Compound; Space group; Method; Result
Rh₄TaMg₃; #166; PET-MAD-S 1.6 (machine-learned potential); ΔEf -0.69 eV per atom
SbCrO3; R3c; PBEsol+DMFT; "largest local d moment surviving at long times in the paramagnet 2.894 μ_B; largest instantaneous d-shell magnetic moment 3.033 μ_B"